Calculated properties

Crystal & Space group & Method & Shear modulus [GPa] & Young's modulus [GPa] \\
\hline
ZnPdZr₆ & #200 & r2SCAN & 29 & 81 \\
AlCu₂BSe₄ & #82 & r2SCAN & 40 & 104 \\
SmV2O6(IO3) & Pbcm & r2SCAN & 38 & 101 \\
BeSiSb₂ & #122 & r2SCAN & 45 & 109 \\
FeMnCaSi₂ & #119 & r2SCAN & 63 & 152 \\
Ti₄CN₃ & #166 & r2SCAN & 205 & 498 \\
GaLa₃O₆ & #36 & r2SCAN & 47 & 125 \\
Au₃La₄Ge & #25 & r2SCAN & 19 & 51 \\